Relaxed structures from a DFT study of Si on Ge's site next to Si on Ge's site in GeO2 (P3121)

They can include metastable forms, forms that only their symmetry keeps from distorting, and reference structures, such as a clean host or a free molecule. Many lattices were held, and may come from another functional. Learned potentials proposed many of the starting structures, and made any amorphous part.

A supercell with the defect (40 Ge, 84 O and 2 Si atoms), relaxed in r2SCAN:
126
Lattice="-2.4936 4.3191 -11.3491 12.4682 -4.3191 0 -9.9746 -8.6383 0" pbc="T T T"
Ge 1.391 -6.238 -11.345
Ge -6.081 -1.937 -11.341
Ge 1.344 2.377 -11.339
O -1.724 -0.386 -10.865
O 3.263 -0.392 -10.863
O -9.26 -4.705 -10.846
O -4.22 -4.721 -10.833
O 0.757 -4.687 -10.844
O 8.245 -0.525 -10.837
O -6.703 -0.383 -10.839
O -3.77 1.321 -10.119
O -3.748 -7.365 -9.986
O 1.205 -7.297 -9.955
O -6.264 -3.008 -9.963
O -1.297 -3.004 -9.97
O 3.73 -2.992 -9.976
O 1.222 1.313 -9.948
Ge -5.225 -4.32 -9.45
Ge -0.258 -4.315 -9.458
Ge 4.747 -4.317 -9.462
Ge -2.767 0.028 -9.517
Ge 2.264 -0.008 -9.468
Ge 7.255 -0.046 -9.478
Ge -10.237 -4.299 -9.444
O -6.261 -5.638 -8.954
O -1.293 -5.636 -8.961
O 3.71 -5.635 -8.962
O -3.803 -1.282 -8.985
O 1.223 -1.321 -8.962
O 6.195 -1.336 -8.953
O -1.3 3.026 -8.943
O -1.72 -8.272 -8.094
O -9.212 -3.928 -8.069
O -4.234 -3.901 -8.064
O 0.739 -3.927 -8.065
O 5.726 -3.939 -8.054
O -1.796 0.417 -8.106
O 3.267 0.38 -8.076
Ge -6.104 -6.698 -7.562
Ge -1.12 -6.711 -7.583
Ge 3.879 -6.69 -7.567
Ge 1.371 -2.374 -7.564
Ge 6.347 -2.383 -7.551
Ge -3.613 -2.334 -7.589
Ge -1.139 1.946 -7.57
O -4.443 -6.899 -7.051
O 0.545 -6.939 -7.088
O -6.934 -2.612 -7.055
O -1.953 -2.581 -7.092
O 3.027 -2.617 -7.055
O 8.009 -2.627 -7.058
O 0.519 1.688 -7.067
O 0.529 -10.37 -6.159
O -6.954 -6.029 -6.18
O -1.94 -6.048 -6.178
O 3.033 -6.013 -6.185
O -4.438 -1.668 -6.186
O 0.533 -1.695 -6.177
O 5.513 -1.695 -6.167
Ge -8.616 -6.261 -5.686
Ge 1.372 -6.258 -5.697
Ge -3.599 -6.248 -5.655
Ge 6.375 -6.24 -5.677
Ge 8.846 -1.979 -5.655
Ge -1.127 -1.94 -5.681
Ge 3.854 -1.938 -5.662
O -1.746 -9.057 -5.16
O 3.225 -9.021 -5.198
O 0.742 -4.705 -5.196
O 5.735 -4.689 -5.174
O -1.76 -0.397 -5.158
O 3.218 -0.387 -5.161
O -4.168 -4.682 -5.119
O -8.77 -7.299 -4.277
O -3.78 -7.331 -4.284
O 1.197 -7.313 -4.303
O -6.219 -2.965 -4.274
O -1.3 -3.013 -4.301
O 3.69 -2.999 -4.272
O 8.67 -3.049 -4.27
Ge -2.75 -8.651 -3.779
Ge 2.23 -8.633 -3.805
Ge -0.267 -4.335 -3.809
Ge 4.727 -4.32 -3.784
Ge 2.23 0.016 -3.765
Ge -5.16 -4.25 -3.735
Ge 9.738 -4.336 -3.745
O 1.194 -9.944 -3.288
O -1.297 -5.654 -3.297
O 3.699 -5.649 -3.296
O 6.183 -1.326 -3.278
O -6.208 -5.56 -3.237
O 1.179 -1.281 -3.243
O 8.783 -5.664 -3.143
O -1.747 -8.262 -2.389
O 3.231 -8.261 -2.411
O -6.715 -8.215 -2.403
O 0.721 -3.935 -2.416
O 5.718 -3.937 -2.385
O 10.767 -3.916 -2.39
O -4.16 -3.778 -2.373
Ge 1.398 -10.995 -1.897
Ge -6.083 -6.669 -1.885
Ge -1.113 -6.707 -1.902
Ge 3.859 -6.71 -1.905
Ge 1.295 -2.374 -1.873
Ge 6.347 -2.382 -1.884
Si -3.605 -2.338 -1.854
O 3.058 -11.224 -1.394
O 5.508 -6.968 -1.395
O -4.424 -6.915 -1.388
O 0.548 -6.941 -1.407
O 8.008 -2.614 -1.385
O 2.943 -2.611 -1.342
O -2.1 -2.5 -1.269
O 7.989 -6.055 -0.619
O -4.485 -10.339 -0.513
O 0.551 -10.348 -0.501
O -6.92 -6.012 -0.486
O -1.93 -6.025 -0.503
O 3.035 -6.027 -0.514
O 0.332 -1.766 -0.547
Ge -1.108 -10.592 -0.002
Ge 1.377 -6.265 -0.011
Ge 6.365 -6.269 -0.033
Si -1.194 -1.962 -0.028
